amorphous InGaZnO4 with a low mass density of 4.75 g cm⁻³, O atom (bonded to 1 In and 2 Ga; 2.25 Å from the defect) at interstitial H (charge -1; as H on metal; nearest metals Ga at 1.6 Å, Ga at 2.0 Å, Ga at 2.8 Å, Zn at 3.3 Å and In at 3.4 Å) by r2SCAN (remark: such values missed their lab check; a learned potential made the glass; usually not the lowest form at this charge) => ¹⁷O quadrupolar coupling constant C_Q -5.37 MHz, EFG asymmetry parameter η 0.66
amorphous In-Ga-Zn oxide (In:Ga:Zn = 1:3:2), O atom (bonded to 3 Ga at 1.85 to 2.05 Å), defect-free, quenched sample 2 by LAK on r2SCAN geometries (remark: such values missed their lab check; a learned potential made the glass) => ¹⁷O quadrupolar coupling constant C_Q 3.47 MHz
non-crystalline In–Ga–Zn oxide with [In]:[Ga]:[Zn] = 4:1:1, O atom (bonded to 4 In; 2.75 Å from the defect) at an O vacancy holding one H (charge +1; as H on metal; the missing O was bonded to 3 In and 1 Ga; nearest metals In at 2.1 Å, Ga at 2.2 Å, In at 2.3 Å, In at 2.7 Å and Zn at 3.0 Å) by LAK on r2SCAN geometries (remark: such values missed their lab check; a learned potential made the glass) => ¹⁷O quadrupolar coupling constant C_Q 2.95 MHz
non-crystalline In–Ga–Zn oxide with [In]:[Ga]:[Zn] = 2:1:2, O atom (bonded to 2 In, 1 Ga and 1 Zn; 3.57 Å from the defect) at interstitial H (charge +1; as a hydroxyl; nearest metals Zn at 2.4 Å, In at 2.5 Å, Ga at 2.5 Å, Ga at 2.5 Å and Zn at 2.6 Å) by r2SCAN (remark: such values missed their lab check; a learned potential made the glass; the sign means little, as η is near 1) => ¹⁷O quadrupolar coupling constant C_Q -2.26 MHz, EFG asymmetry parameter η 0.92
amorphous ternary oxide containing indium and gallium in a mole ratio of 3 to 1, O atom (bonded to 4 In; 3.23 Å from the defect) at interstitial H (charge +1; as a hydroxyl; nearest metals Ga at 2.4 Å, In at 2.5 Å, Ga at 2.5 Å, In at 2.6 Å and In at 3.3 Å) by LAK on r2SCAN geometries (remark: such values missed their lab check; a learned potential made the glass) => ¹⁷O quadrupolar coupling constant C_Q 3.04 MHz
non-crystalline In–Ga–Zn oxide with [In]:[Ga]:[Zn] = 1:2:1, O atom (neighbours Ga at 1.85 Å (which has 4 O), Ga at 1.86 Å (4 O), Ga at 1.88 Å (5 O); 2.97 Å from the defect) at an O vacancy holding one H (charge +1; as H on metal; the missing O was bonded to 3 Ga; nearest metals Ga at 1.9 Å, Ga at 2.3 Å, Ga at 2.3 Å, Zn at 2.5 Å and Ga at 3.4 Å) by LAK on r2SCAN geometries (remark: such values missed their lab check; a learned potential made the glass) => ¹⁷O quadrupolar coupling constant C_Q 5.28 MHz, EFG asymmetry parameter η 0.43
non-crystalline In–Ga–Zn oxide with [In]:[Ga]:[Zn] = 1:4:1, O atom (bonded to 2 Ga and 1 Zn at 1.80 to 1.97 Å), quenched structure 2, no defects by HSE06 on r2SCAN geometries (remark: such values missed their lab check; a learned potential made the glass) => ¹⁷O quadrupolar coupling constant C_Q 5.29 MHz
amorphous ternary oxide containing gallium and zinc in a mole ratio of 1 to 1, O atom (bonded to 2 Ga and 1 Zn at 1.82 to 1.98 Å) (the lower in coupling of 2 such), quenched structure 2, no defects by HSE06 on r2SCAN geometries (remark: such values missed their lab check; a learned potential made the glass) => ¹⁷O quadrupolar coupling constant C_Q 4.58 MHz
non-crystalline In–Ga–Zn oxide with [In]:[Ga]:[Zn] = 2:1:3, O atom (neighbours Ga at 1.90 Å (which has 5 O), In at 2.06 Å (4 O), In at 2.18 Å (6 O); 2.57 Å from the defect) at interstitial H (charge -1; as H on metal; nearest metals Zn at 1.7 Å, In at 2.0 Å, Zn at 3.0 Å, In at 3.0 Å and Zn at 3.5 Å) by LAK on r2SCAN geometries (remark: such values missed their lab check; a learned potential made the glass; usually not the lowest form at this charge) => ¹⁷O quadrupolar coupling constant C_Q 4.42 MHz, EFG asymmetry parameter η 0.63
glassy In2O3, O atom (bonded to 3 In; 3.27 Å from the defect) at interstitial H (charge -1; as H on metal; nearest metals In at 1.7 Å, In at 2.0 Å, In at 3.0 Å, In at 3.1 Å and In at 3.1 Å) by LAK on r2SCAN geometries (remark: such values missed their lab check; a learned potential made the glass; usually not the lowest form at this charge; includes a lasting rearrangement of the glass) => ¹⁷O quadrupolar coupling constant C_Q 3.36 MHz
non-crystalline In–Ga–Zn oxide with [In]:[Ga]:[Zn] = 5:1:6, O atom (bonded to 4 Zn at 1.89 to 2.03 Å) (the lower in coupling of 2 such), quenched structure 2, no defects by LAK on r2SCAN geometries (remark: such values missed their lab check; a learned potential made the glass) => ¹⁷O quadrupolar coupling constant C_Q -1.07 MHz
non-crystalline In–Ga–Zn oxide with [In]:[Ga]:[Zn] = 5:1:3, O atom (bonded to 4 In; to 3 In without the defect; 3.93 Å from the defect) at an O vacancy holding one H (charge +1; as H on metal; the missing O was bonded to 3 In and 1 Zn; nearest metals In at 2.0 Å, In at 2.2 Å, Zn at 2.2 Å, In at 2.7 Å and In at 3.5 Å) by r2SCAN (remark: such values missed their lab check; a learned potential made the glass) => ¹⁷O quadrupolar coupling constant C_Q 3.55 MHz, EFG asymmetry parameter η 0.26
non-crystalline In–Ga–Zn oxide with [In]:[Ga]:[Zn] = 2:1:1, O atom (bonded to 3 In and 1 Zn at 1.92 to 2.56 Å), quenched structure 2, no defects by HSE06 on r2SCAN geometries (remark: such values missed their lab check; a learned potential made the glass) => ¹⁷O quadrupolar coupling constant C_Q 3.92 MHz
amorphous Ga2O3, O atom (bonded to 3 Ga at 1.88 to 1.91 Å), defect-free, quenched sample 4 by LAK on r2SCAN geometries (remark: such values missed their lab check; a learned potential made the glass) => ¹⁷O quadrupolar coupling constant C_Q 5.66 MHz
amorphous In-Zn oxide (In:Zn = 1:3), O atom (bonded to 1 In and 3 Zn; 2.91 Å from the defect) at an O vacancy holding one H (charge -1; as H on metal; the missing O was bonded to 3 In and 1 Zn; nearest metals In at 1.7 Å, Zn at 2.0 Å, Zn at 2.2 Å, Zn at 2.7 Å and Zn at 3.0 Å) by r2SCAN (remark: such values missed their lab check; a learned potential made the glass; it may ionize in a larger cell; metals trap two of the electrons, and in HSE06 such forms are almost never as stable as charge +1; the sign means little, as η is near 1) => ¹⁷O quadrupolar coupling constant C_Q -2.39 MHz, EFG asymmetry parameter η 0.99
amorphous ternary oxide containing indium and gallium in a mole ratio of 1 to 1, O atom (bonded to 1 In and 2 Ga; to 1 In and 3 Ga without the defect; 2.10 Å from the defect) at an O vacancy (charge +2; the missing O was bonded to 3 In and 1 Ga; nearest metals In at 2.2 Å, Ga at 2.3 Å, In at 2.5 Å, In at 2.6 Å and Ga at 3.8 Å) by HSE06 on r2SCAN geometries (remark: such values missed their lab check; a learned potential made the glass) => ¹⁷O quadrupolar coupling constant C_Q 5.23 MHz